Simulation summary

At the r²SCAN level, Ba$_{2}$UN$_{3}$ (space group Cmme, No. 67) shows a N 2p PDOS per atom integrated over occupied states of 4.0 and a mean energy of the filled nitrogen 2p states measured from the valence band edge of -2.80 eV.
According to HSE, Fe$_{3}$V$_{5}$O$_{16}$ (space group P2, No. 3) has a computed E$_{g}$ of 1.07 eV.
At the r²SCAN level, InSe (space group I4/mmm, No. 139) shows an imaginary part of the dielectric constant due to interband transitions at 0.5 eV of 0.00, an imaginary part of the dielectric constant due to interband transitions at 0.75 eV of 0.00, an imaginary part of the dielectric constant due to interband transitions at 1 eV of 0.02, an imaginary part of the dielectric constant due to interband transitions at 1.25 eV of 1.8, an imaginary part of the dielectric constant due to interband transitions at 1.5 eV of 2.9 and an imaginary part of the dielectric constant due to interband transitions at 2 eV of 13.
At the r²SCAN level, La$_{2}$Ni$_{12}$P$_{7}$ (space group P-6, No. 174) shows an ε$_{1}$ at 633 nm of -1.0 and an imaginary part of the relative permittivity at 633 nm of 14.